First-principles data

We ran r2SCAN on an added argon atom in amorphous WN (mean of the per-cell values) (remark: not checked against measurements; leaves out a cell with no converged saddle; a learned potential made the glass) and found that its zero-point correction to the activation energy of permeation (from Ar gas) is 0.05 eV.
We ran r2SCAN on an added oxygen atom in amorphous TiB2 (mean of the per-cell values) (remark: not checked against measurements; the glass itself settled at a saddle, which makes this unsure; an unconverged hop may be higher; a lower path may have been missed; a learned potential made the glass) and found that its zero-point correction to the activation energy of permeation (from triplet O2 gas) is 0.02 eV.